A Ga atom (neighbours O at 1.84, 1.84 and 1.84 Å; H at 1.65 Å; nearest metal Zn at 2.87 Å; 1.65 Å from the defect) at an O vacancy holding one H (charge -1; as H on metal; the missing O was bonded to 1 In, 1 Ga and 1 Zn; nearest metals Ga at 1.8 Å, Zn at 2.1 Å, In at 2.3 Å, Zn at 2.9 Å and Zn at 3.2 Å) in a-InGaZnO4 (low density, 5.24 g/cc) was studied in DFT-r2SCAN (remark: such values missed their lab check; a learned potential made the glass; it may ionize in a larger cell; metals trap two of the electrons, and in HSE06 such forms are almost never as stable as charge +1), where its ⁷¹Ga quadrupole coupling constant (C_Q) equals 22.7 MHz and its electric-field-gradient (EFG) asymmetry η equals 0.41.